orthorhombic NiSi (Pnma), bound C–vacancy pair, with the vacancy on the Si site,, C adjacent to 5 Ni
functional: DFT-r2SCAN
d_min(C-Ni): 1.93 Å
C offset from the closest perfect-lattice Si position (a vacancy): 0.33 Å